DFT results

According to ωB97M-V/SMD//B3LYP-D4, the aqueous cleavage of the Zn-O bond of Zn(OH)(H2O)2-OZn(OH)(H2O)2 (a cluster model of an oxide of In, Ga, Zn or Sn, such as IGZO or ITO) by acid hydrolysis with H3O⁺ (hydrolysis in 1 M etchant with 3 extra explicit solvent waters) (remark: this method missed its lab check; the change with temperature is unreliable; a structure keeps a stray imaginary mode; the metal has fewer neighbors than in many solids, so may react far more easily than its film; the metal may hold too few waters; ωB97M-V's barriers on metals are below measured ones; forms with a further bridge, which can be much lower, were left out) has a Δ‡G at 80 °C (greatest increase from the reactants or any preceding local minimum) of 29.1 kJ mol⁻¹, a log₁₀(k_TST/s⁻¹) per bond (80 °C, [etchant] = 1 M) of 8.6, a Δ‡G at 160 °C (greatest increase from the reactants or any preceding local minimum) of 30.1 kJ mol⁻¹ and a log₁₀(k_TST/s⁻¹) per bond (160 °C, [etchant] = 1 M) of 9.3.

According to ωB97M-V/SMD//B3LYP-D4, Ge-H bond scission by HF in GeH(GeH₃)₂-H (a Ge model cluster) in water (microsolvated by 3 additional H2O, c(etchant) = 1 mol/L, direct path without an adduct) (remark: this method missed its lab check; the change with temperature is unreliable; ωB97M-V's barriers for Ge and SiGe are far above those from measured etch rates) has a Δ‡G at 80 °C (greatest increase from the reactants or any preceding local minimum) of 154.9 kJ mol⁻¹ and a log₁₀(k_TST/s⁻¹) per bond (80 °C, [etchant] = 1 M) of -10.0.

According to ωB97M-V/SMD//B3LYP-D4, the aqueous cleavage of the Si-N bond of Si(OH)3-NHCH3 (a cluster model of SiCN) by water (helped by H3PO4) (3 further explicit waters, etchant at 1 mol/L, associative path) (remark: this method missed its lab check; the change with temperature is unreliable; ωB97M-V's Si-N barriers are far below those from measured etch rates) has a Δ‡G at 80 °C (greatest increase from the reactants or any preceding local minimum, counting those off the path) of 39.2 kJ mol⁻¹, a log₁₀(k_TST/s⁻¹) per bond (80 °C, [etchant] = 1 M) of 7.1, a Δ‡G at 160 °C (greatest increase from the reactants or any preceding local minimum, counting those off the path) of 39.8 kJ mol⁻¹ and a log₁₀(k_TST/s⁻¹) per bond (160 °C, [etchant] = 1 M) of 8.2.

According to ωB97M-V/SMD//B3LYP-D4, the aqueous cleavage of the Si-Si bond of SiH2(OH)-SiH3 (a cluster model of silicon) by HF (3 further explicit waters, etchant at 1 mol/L, associative path) (remark: this method missed its lab check; the change with temperature is unreliable) has a Δ‡G at 80 °C (greatest increase from the reactants or any preceding local minimum) of 91.6 kJ mol⁻¹ and a log₁₀(k_TST/s⁻¹) per bond (80 °C, [etchant] = 1 M) of -0.7.